r2SCAN meta-GGA gives a pair made of Ba incorporated on the Hf sublattice and the Cu interstitial (Ba_{Hf}–Cuᵢ) in monoclinic hafnium(IV) oxide [P2₁/c] (charge state -3) an O Bader charge (one atom, 1.8 Å from the defect center) of -1.26 e, an O Bader charge (one atom, 2.1 Å from the defect center) of -1.34 e, a mean Bader charge per atom for 2 O atoms lying 2.5 Å from the defect center of -1.33 e, an O Bader charge (one atom, 2.6 Å from the defect center) of -1.30 e, a Hf QTAIM charge (single atom, 2.7 Å from the defect centre, lower-valued of 2 site types there) of 2.48 e and a Bader charge on a single Hf atom at 2.7 Å from the defect centre, the higher of 2 distinct values there of 2.55 e.